DFT results

[HSE06@PBE] MgZnTe2 (Pmc21): calculated electronic band gap = 2.3 eV
[DFT (r2SCAN)] cubic YGa3 (Pm-3m): density of states within about 0.2 eV of the Fermi energy = 0.380 states/eV per atom, G_VRH = 42.55 GPa, Hill-averaged Young's modulus = 107.0 GPa, c11 = 132.2 GPa, c12 = 44.03 GPa, c44 = 41.57 GPa
[rSCAN] 3C-SiC (F-43m): calculated electronic band gap = 1.7 eV [measured: band gap 2.3 eV (β (cubic, 3C))]
[GFN1-xTB (tight binding)] monoclinic In6GaAlN8 (Pm), at 3 GPa: cell volume per atom = 16 Å³/atom